First-principles data

Q: What does rSCAN give for Cd₄ZnS₅ in I4̄m2 (biaxially strained by -2.4% in the (001) plane)?
A: The optical transition energy (median) is 6.316 eV.

Task: estimate the HSE06+BSE result for PbTe (lead telluride) in P6₃/mmc (+1% uniaxial deformation along [0001]).
Answer: optical transition energy (median) 2.412 eV

Task: estimate the TPSS result for SrZrTeO₆ in P312 (9 GPa).
Answer: optical transition energy (median) 9.233 eV

Q: What does r2SCAN give for BaLuCuTe3 in Cmcm?
A: The optical transition energy (median) is 4.410 eV.

Q: What does AK13 give for MoTe₂ (molybdenum ditelluride) in P6̄m2 (2 GPa)?
A: The optical transition energy (median) is 3.150 eV.

Task: estimate the rSCAN result for Ti₂Cl₃Br₃ in Amm2.
Answer: optical transition energy (median) 3.526 eV

Task: estimate the mTASK result for Na2CdBr4 in Cmmm (-0.75% uniaxial strain along [001]).
Answer: optical transition energy (median) 11.86 eV

Task: estimate the LDA result for Mg₂FeH₆ (magnesium iron hydride) in Fm3̄m.
Answer: optical transition energy (median) 7.303 eV

Task: estimate the SCAN result for Sr₂AgO₂Br in R3̄m.
Answer: optical transition energy (median) 7.820 eV

Q: What does PBEsol give for Fr₂TeCl₆ in Fm3̄m (biaxially strained by +0.8% in the (110) plane)?
A: The optical transition energy (median) is 6.485 eV, the energy difference ΔE with respect to the unstrained lattice is 0.142 meV per atom and the ⟨σ_∥⟩ (tension positive) is 0.162 GPa.

Task: estimate the G0W0+BSE result for rhombohedral double perovskite Ba₂BiSbO₆ (biaxially strained by +1% in the (0001) plane).
Answer: optical transition energy (median) 7.278 eV

Q: What does r2SCAN give for SrBi2O6 in P-31m (+1% uniaxial strain along [11-20])?
A: The optical transition energy (median) is 7.548 eV, the energy difference ΔE with respect to the unstrained lattice is 0.534 meV per atom and the σ (uniaxial, tension positive) is 1.165 GPa.

Task: estimate the PBEsol result for Al₃GaN₄ in Pm3̄m.
Answer: optical transition energy (median) 8.700 eV

Q: What does PBEsol give for Ca₄Ga₆O₁₂S in I4̄3m?
A: The optical transition energy (median) is 8.495 eV.

Q: What does PBEsol give for AgAlSe₂ (silver aluminum selenide) in P4̄m2 (biaxially strained by +3% in the (001) plane)?
A: The optical transition energy (median) is 4.662 eV, the energy difference ΔE with respect to the unstrained lattice is 7.304 meV per atom and the ⟨σ_∥⟩ (tension positive) is 1.636 GPa.

Q: What does HLE16 give for SnS2 in P-6m2?
A: The optical transition energy (median) is 5.185 eV.

Task: estimate the HSE06 result for MgZnBiSbN₄ in Pc.
Answer: optical transition energy (median) 5.496 eV

Q: What does rev-vdW-DF2 give for N (nitrogen) in C222₁?
A: The optical transition energy (median) is 11.02 eV.

Q: What does PBEsol give for Ga₂Al₃InN₆ in P1?
A: The optical transition energy (median) is 7.265 eV.

Task: estimate the r2SCAN result for Ca4HfPtO8 in P2/m (-4.5% biaxial strain in the (010) plane).
Answer: optical transition energy (median) 8.273 eV, energy difference ΔE with respect to the unstrained lattice 49.10 meV per atom and ⟨σ_∥⟩ (tension positive) -13.96 GPa

Q: What does HSE06 give for CuAlS₂ (copper aluminum disulfide) in Cm?
A: The optical transition energy (median) is 7.108 eV.

Q: What does SCAN give for Be₆CdHgS₈ in F4̄3m?
A: The optical transition energy (median) is 7.251 eV.

Task: estimate the rev-vdW-DF2 result for PICl₆ in P4̄2₁m (8 GPa).
Answer: optical transition energy (median) 6.379 eV

Task: estimate the r2SCAN result for Li₂O (lithium oxide) in I4₁/amd.
Answer: optical transition energy (median) 7.387 eV

Task: estimate the r2SCAN+rVV10 result for HfSn₂PtS₈ in P3m1 (biaxially strained by +3.6% in the (0001) plane).
Answer: optical transition energy (median) 4.433 eV, energy difference ΔE with respect to the unstrained lattice 29.82 meV per atom and ⟨σ_∥⟩ (tension positive) 5.824 GPa

Q: What does PBEsol give for K₆OSe₂ in P3̄m1 (+4.5% shear deformation between [11̄00] and [0001])?
A: The optical transition energy (median) is 5.378 eV, the energy difference ΔE with respect to the unstrained lattice is 2.214 meV per atom and the τ_shear is 0.549 GPa.

Task: estimate the PBEsol result for Bi₂S₃ (bismuth sulfide) in P4̄2₁c.
Answer: optical transition energy (median) 3.206 eV

Task: estimate the TASK result for In2Al6Sb5As3 in P3m1 (-1.5% biaxial strain in the (0001) plane).
Answer: optical transition energy (median) 4.949 eV

Task: estimate the PBEsol result for Sr2Y2O5 in P4/mmm (on the lattice of Sr2Sc2O5).
Answer: optical transition energy (median) 8.304 eV

Task: estimate the LDA result for SbTeBr in P3m1.
Answer: optical transition energy (median) 3.035 eV

Q: What does PBEsol give for Ag₂Li₂TiS₄ in I4̄2m (+1% uniaxial deformation along [001])?
A: The optical transition energy (median) is 4.052 eV, the energy difference ΔE with respect to the unstrained lattice is 0.174 meV per atom and the σ (uniaxial, tension positive) is 0.326 GPa.

Task: estimate the PBEsol result for hexagonal delafossite YCuO₂.
Answer: optical transition energy (median) 6.098 eV